bare p(2×2) buckled-dimer (100) surface of silicon modified by adding 3.4 HBr per square nanometer, recoil ejection of SiBr from the surface, T = 0 K, supercell area 1.18 nm², one trajectory following a 19.03 eV outward normal recoil of the whole SiBr species, with its Si atom 2.07 Å deeper than the topmost atom and 3 Si–Si bonds to the surface by r2SCAN molecular dynamics → largest displacement in the slab (as the SiBr comes clear) 0.95 Å